DFT results

Formula, Symmetry, System, Functional, Remark, Result
F⁻-mediated splitting of SiH₂F-GeH₃ (SiGe model cluster) at its Si–Ge bond under aqueous conditions, -, "with 3 extra explicit water molecules and 1 M etchant, via an associative route", r2SCAN-D4/SMD//B3LYP-D4, this method missed its lab check, Gibbs free energy change from the separated reactants to the product complex at 25 °C -85.9 kJ mol⁻¹
gas-phase abstraction Hf(N(CH3)2)4 + H → Hf(CH3NCH2)(N(CH3)2)3 + H2, -, -, ωB97M-V//ωB97X-D3(BJ), this method missed its lab check on transition metals' reaction enthalpies, ΔH_rxn at 298 K -59.7 kJ mol⁻¹; Gibbs free energy of reaction at 100 °C and 1 bar -72.1 kJ mol⁻¹; Gibbs free energy of reaction at 200 °C and 1 bar -76.1 kJ mol⁻¹; Gibbs free energy of reaction at 300 °C and 1 bar -80.3 kJ mol⁻¹; Gibbs free energy of reaction at 400 °C and 1 bar -84.5 kJ mol⁻¹
"hydroxylated (-111) surface of monoclinic ZrO₂, with 4.5 bridging OH groups per nm²", -, "reaction O-H* + MoO2Cl2 → O-MoO2Cl* + HCl at a full inhibitor layer of ethanol (bound by EtOH + OH* → C2H5O* + H2O; 4.5 per nm²), less one molecule per cell,, 1.33 nm² supercell, gas pressure 10 Pa", transition-state theory on HSE06-D3(BJ)//r2SCAN+rVV10, not checked against measurements; a higher saddle may lie on the way; an unconfirmed saddle; the separated products may be too high; with estimated vibrations, "log₁₀ of the net reaction rate per surface site (s⁻¹) at 250 °C, side reactions ignored 4.2; log₁₀ of the net reaction rate per surface site (s⁻¹) at 400 °C, side reactions ignored 4.2; log₁₀ of the net reaction rate per surface site (s⁻¹) at 550 °C, side reactions ignored 4.1"
Σ11 (332)[1-10] symmetric tilt grain boundary in rock-salt TiC, -, -, DFT-r2SCAN, not checked against measurements, "separation work with plain, relaxed crystal surfaces as the final state 7.82 J m⁻²; ideal work of cleavage of the bulk crystal on the GB planes 10.24 J m⁻²"
gas-phase dissociative ionization e⁻ + SeH(tBu) → SeH + tBu⁺ + 2 e⁻, -, -, PBE0-D3(BJ)//ωB97X-D3(BJ), not checked against measurements, thermodynamic threshold (T = 0 K) 9.16 eV
the gas-phase dissociation SnCl2(NMe3)⁻ (in loosely held pieces) → SnCl(NMe3)⁻ (as loosely held pieces) + Cl, -, -, ωB97M-V//ωB97X-D3(BJ), not checked against measurements, reaction energy for dissociation at 0 K 4.24 eV
*CH₂CHCCH₂O → *CHCHCCH₂O + *H over Ru(10-11), -, -, rev-vdW-DF2, this method missed its lab check, energy barrier for the surface reaction from the adsorbed initial state 0.27 eV
tetraboron carbide, "Cm, no. 8", hydrogen interstitial (Hᵢ), DFT-HSE06, -, distance between H and its nearest neighbor B in the +1 charge state 1.24 Å; distance between H and its nearest neighbor B in the -1 charge state 1.15 Å
a-HfO₂ (6.7 OH/nm²), -, "reaction O-H* + HfCl4 → O-HfCl3* + HCl at a full inhibitor layer of aniline (bound by aniline + OH* → C6H6N* + H2O; 4.2 per nm²), less one molecule per cell,, slab cell with a surface area of 1.19 nm²", rev-vdW-DF2//r2SCAN+rVV10, not checked against measurements; one patch of a glass that a learned potential made, E(separated products) − E(separated reactants) -0.39 eV
coherently strained Ag on Pt(111), -, -, DFT-PBEsol, the same calculation in r2SCAN+rVV10 missed its lab check on wetting, "energy change per atom on transferring metal from its unstrained bulk to monolayer 1 (negative when it wets) -0.31 eV; formation energy per atom of monolayer 2 relative to the unstrained bulk metal -0.03 eV; formation energy per atom of monolayer 3 relative to the unstrained bulk metal 0.03 eV; change in surface energy on adding the first monolayer, relative to the bulk metal -0.74 J m⁻²; mean adatom binding energy in the first ML, gas-phase atom reference (positive = bound) 3.40 eV; energy per atom to bury the first monolayer beneath the top substrate layer 0.13 eV"
"Hf₀.₅Zr₀.₅O₂:Fe (Pca2₁, 6.25% cation-site substitution, 1.56% of O sites vacant for charge balance)", -, "relaxed lattice parameters and positions (zero stress), one Hf₁₅Zr₁₅Fe₂O₆₃ SQS, no configurational averaging", DFT-HSE06, -, "mean static relative permittivity at constant strain 23.3; κ along the long axis a (static, fixed strain) 19.6; clamped static relative permittivity along b 24.7; static k value along the polar c axis at fixed strain 25.7"
cyclo[CCCH₂CH₂CHCHCH₂CH](ads) + O(ads) → cyclo[CCCH₂CH₂CCHCH₂CH](ads) + OH(ads) on Rh(211), -, -, harmonic transition-state theory on rev-vdW-DF2, this method missed its lab check on barriers, "log10 of the site-normalized forward rate constant in s⁻¹ at unit coverages, 200 °C -3.1; log10 of the site-normalized forward rate constant in s⁻¹ at unit coverages, 300 °C -0.2; log10 of the site-normalized forward rate constant in s⁻¹ at unit coverages, 400 °C 1.8; base-10 logarithm of the per-site reverse rate constant in s⁻¹ at 300 °C and unit coverages 0.8"